Calculated properties

We ran PET-OMat-S (machine-learned potential) on Fe8Co2SnSi (I4/mmm) and found that its V/N is 12 Å³/atom.
We ran PET-OMAD-S (machine-learned potential) on VTa4NbC6 (P-3m1) and found that its V/N is 11 Å³/atom.
When Er3InO (Pm-3m) is calculated with PBEsol, the V/N is 21 Å³/atom.
When half-Heusler ScPdSb (+1% biaxial strain parallel to (001)) is calculated with r²SCAN, the V/N is 22 Å³/atom.